Computed values

With DD-RSH-CAM, we obtain for Si on Al's site in InAl3As4 (P-43m) (an ordered alloy) a nearest-neighbour Si–As distance, charge state 0 of 2.43 Å, a displacement of Si from the lattice site in charge state 0 of 0.03 Å, a nearest-neighbour Si–As distance, charge state -1 of 2.40 Å and a displacement of Si from the lattice site in charge state -1 of 1.41 Å.